First-principles data

According to DD-PBE0 on HSE06 geometries, Te_{O} in monoclinic HfO2 (charge +1, spin 1/2, on the O site with 3 Hf at a mean 2.08 Å, about C1 symmetry, nucleus: O with 3 Hf at 2.09 to 2.34 Å, 2.43 Å from the atom with the most spin) (remark: this charge is never the stable one) has a ¹⁷O isotropic hyperfine coupling constant of -49.4 MHz, an anisotropic part b of the ¹⁷O hyperfine interaction (A∥ = a_iso + 2b) of -22.4 MHz, a ¹⁷O nuclear quadrupole coupling e²Qq/h of 1.69 MHz and a net spin within the atom's Voronoi cell of 0.138 electrons.

At the PBEsol on HSE06 geometries level, Ni_{Ti} in anatase TiO2 (charge -1, spin 1/2, about D2d symmetry, nucleus: O with 1 Ni at 1.85 Å and 2 Ti at 1.95 Å, 1.85 Å from the atom with the most spin, mean of 2 alike) shows a ¹⁷O isotropic hyperfine coupling constant of -7.27 MHz, an anisotropic part b of the ¹⁷O hyperfine interaction (A∥ = a_iso + 2b) of 1.75 MHz, a ¹⁷O nuclear quadrupole coupling e²Qq/h of -4.90 MHz and a net spin within the atom's Voronoi cell of -0.020 electrons.

According to DD-PBE0 on HSE06 geometries, the Zn_{Ga}-F_{O} complex in monoclinic Ga2O3 (charge +1, spin 1/2, on the Ga site with 4 O at a mean 1.84 Å and the O site with 3 Ga at a mean 1.91 Å, about C1 symmetry, nucleus: O with 2 Ga at 1.90 to 2.03 Å and 1 Zn at 1.96 Å, with the most spin) has a ¹⁷O isotropic hyperfine coupling constant of -71.9 MHz, an anisotropic part b of the ¹⁷O hyperfine interaction (A∥ = a_iso + 2b) of -109 MHz, a ¹⁷O nuclear quadrupole coupling e²Qq/h of -9.20 MHz and a net spin within the atom's Voronoi cell of 0.692 electrons.

At the HSE level, S_{O} in cubic MgO [Fm-3m, #225] (charge +1, spin 1/2, about D2h symmetry, nucleus: O with 6 Mg at 2.10 to 2.14 Å, 3.0 Å from the atom with the most spin, mean of 8 alike) shows a ¹⁷O isotropic hyperfine coupling constant of -1.60 MHz, an anisotropic part b of the ¹⁷O hyperfine interaction (A∥ = a_iso + 2b) of -3.40 MHz, a ¹⁷O nuclear quadrupole coupling e²Qq/h of -0.56 MHz, a η of 0.54, a net spin within the atom's Voronoi cell of 0.018 electrons and a p-projected spin magnetization within the atom's PAW sphere of 0.017 electrons.

According to HSE, the Ge_{Zr}-F_{O} complex in baddeleyite (ZrO2) (charge 0, spin 1/2, on the O site with 3 Zr at a mean 2.09 Å, about C1 symmetry, nucleus: O with 1 Ge at 1.92 Å and 2 Zr at 2.09 to 2.11 Å, 1.92 Å from the atom with the most spin) (remark: this charge is never the stable one) has a ¹⁷O isotropic hyperfine coupling constant of -37.1 MHz, an anisotropic part b of the ¹⁷O hyperfine interaction (A∥ = a_iso + 2b) of -13.1 MHz, a ¹⁷O nuclear quadrupole coupling e²Qq/h of -3.08 MHz, a η of 0.53, a net spin within the atom's Voronoi cell of 0.080 electrons and an integrated s spin density inside the atomic PAW sphere of 0.005 electrons.

At the r²SCAN on HSE06 geometries level, the Mg_{Hf}-F_{O} complex in HfZrO4 [Pc, #7] (polar orthorhombic phase, Hf and Zr in alternate (001) planes, charge 0, spin 1/2, on the O site with 1 Hf and 2 Zr at a mean 2.11 Å, about C1 symmetry, nucleus: O with 2 Hf at 2.02 to 2.21 Å and 1 Zr at 2.17 Å, 2.6 Å from the atom with the most spin) (remark: this charge is never the stable one; in a test radical the isotropic part was over 25% off the all-electron value) shows a ¹⁷O isotropic hyperfine coupling constant of -17.9 MHz and an anisotropic part b of the ¹⁷O hyperfine interaction (A∥ = a_iso + 2b) of -15.3 MHz.

According to HSE, Hf on Al's site next to La on Al's site in α-Al2O3 [R-3c] (charge +2, spin 1/2, about C1 symmetry, nucleus: O with 4 Al at 1.88 to 2.23 Å and 1 O at 2.08 Å, with the most spin) has a ¹⁷O isotropic hyperfine coupling constant of -59.3 MHz, an anisotropic part b of the ¹⁷O hyperfine interaction (A∥ = a_iso + 2b) of -86.3 MHz, a ¹⁷O nuclear quadrupole coupling e²Qq/h of -8.51 MHz, a η of 0.37, a net spin within the atom's Voronoi cell of 0.523 electrons and an integrated s spin density inside the atomic PAW sphere of 0.011 electrons.

At the PBEsol on HSE06 geometries level, Zn on Ge's site in rutile GeO2 [P42/mnm] (charge -1, spin 1/2, about D2h symmetry, nucleus: O with 2 Ge at 1.80 Å and 1 Zn at 2.02 Å, 2.02 Å from the atom with the most spin, mean of 2 alike) (remark: not a gapped ground state in this method) shows a ¹⁷O isotropic hyperfine coupling constant of 2.96 MHz, an anisotropic part b of the ¹⁷O hyperfine interaction (A∥ = a_iso + 2b) of -0.83 MHz, a ¹⁷O nuclear quadrupole coupling e²Qq/h of 6.75 MHz and a net spin within the atom's Voronoi cell of 0.004 electrons.

According to PBEsol on HSE06 geometries, the B_{Si}-Al_{Si} complex in sinoite (Si2N2O) (charge -1, spin 1/2, about C1 symmetry, nucleus: O with 2 Si at 1.62 to 1.63 Å, 2.72 Å from the atom with the most spin) has a ¹⁷O isotropic hyperfine coupling constant of -0.22 MHz, an anisotropic part b of the ¹⁷O hyperfine interaction (A∥ = a_iso + 2b) of -4.23 MHz, a ¹⁷O nuclear quadrupole coupling e²Qq/h of -5.12 MHz and a net spin within the atom's Voronoi cell of 0.024 electrons.

At the PBEsol on HSE06 geometries level, the Ga_{Si}-As_{Si} complex in low quartz (SiO2) (charge +1, spin 1/2, about C1 symmetry, nucleus: O with 2 Si at 1.59 to 1.63 Å, 2.55 Å from the atom with the most spin) (remark: HSE06, which gave the structure, may spread the hole too far) shows a ¹⁷O isotropic hyperfine coupling constant of -5.38 MHz, an anisotropic part b of the ¹⁷O hyperfine interaction (A∥ = a_iso + 2b) of -13.1 MHz, a ¹⁷O nuclear quadrupole coupling e²Qq/h of -4.40 MHz and a net spin within the atom's Voronoi cell of 0.079 electrons.

At the PBEsol on HSE06 geometries level, the H_{i}-Al_{Si} complex in tetragonal ZrSiO4 [I41/amd, #141] (charge +1, spin 1/2, about C1 symmetry, nucleus: O with 1 Si at 1.63 Å and 2 Zr at 2.12 to 2.33 Å, 2.85 Å from the atom with the most spin) shows a ¹⁷O isotropic hyperfine coupling constant of -2.21 MHz, an anisotropic part b of the ¹⁷O hyperfine interaction (A∥ = a_iso + 2b) of -5.63 MHz and a net spin within the atom's Voronoi cell of 0.035 electrons.

According to r²SCAN on HSE06 geometries, Ti on Hf's site in HfSiO4 [I41/amd] (charge +1, spin 1/2, about C1 symmetry, nucleus: O with 1 Si at 1.65 Å and 2 Hf at 2.17 to 2.26 Å, 2.41 Å from the atom with the most spin) (remark: in a test radical the isotropic part was over 25% off the all-electron value) has a ¹⁷O isotropic hyperfine coupling constant of -42.0 MHz and an anisotropic part b of the ¹⁷O hyperfine interaction (A∥ = a_iso + 2b) of -38.1 MHz.

According to r²SCAN on HSE06 geometries, the Zn_{Sn}-Al_{Sn} complex in rutile SnO2 [P42/mnm, #136] (charge -2, spin 1/2, about Cs symmetry, nucleus: O with 1 Al at 2.01 Å and 1 Sn at 2.15 Å, with the most spin) (remark: in a test radical the isotropic part was over 25% off the all-electron value) has a ¹⁷O isotropic hyperfine coupling constant of -101 MHz and an anisotropic part b of the ¹⁷O hyperfine interaction (A∥ = a_iso + 2b) of -124 MHz.

According to DD-PBE0 on HSE06 geometries, the Si_{La}-N_{O} complex in hexagonal La2O3 [P-3m1, #164] (charge +1, spin 1/2, on the O site with 6 La at a mean 2.73 Å, about Cs symmetry, nucleus: O with 4 La at 2.35 to 2.49 Å, 4.73 Å from the atom with the most spin) (remark: this charge is never the stable one) has a ¹⁷O isotropic hyperfine coupling constant of -9.09 MHz, an anisotropic part b of the ¹⁷O hyperfine interaction (A∥ = a_iso + 2b) of -3.17 MHz, a ¹⁷O nuclear quadrupole coupling e²Qq/h of -0.75 MHz and a net spin within the atom's Voronoi cell of 0.019 electrons.

At the PBEsol on HSE06 geometries level, Si_{Y} in cubic Y2O3 (charge +2, spin 1/2, on the Y site with 6 O at a mean 2.28 Å, about C1 symmetry, nucleus: O with 3 Y at 2.23 to 2.34 Å, with the most spin) shows a ¹⁷O isotropic hyperfine coupling constant of -21.9 MHz, an anisotropic part b of the ¹⁷O hyperfine interaction (A∥ = a_iso + 2b) of -86.5 MHz, a ¹⁷O nuclear quadrupole coupling e²Qq/h of -9.60 MHz and a net spin within the atom's Voronoi cell of 0.590 electrons.

At the PBEsol on HSE06 geometries level, the Si_{Ga}-O_{P} complex in zinc-blende GaP (charge -1, spin 1/2, about C1 symmetry, nucleus: O with 1 Si at 1.60 Å and 1 Ga at 1.94 Å, part of the defect, 2.87 Å from the atom with the most spin) (remark: this charge is never the stable one; rough, as it's sensitive to the k-mesh) shows a ¹⁷O isotropic hyperfine coupling constant of -12.3 MHz and an anisotropic part b of the ¹⁷O hyperfine interaction (A∥ = a_iso + 2b) of -2.46 MHz.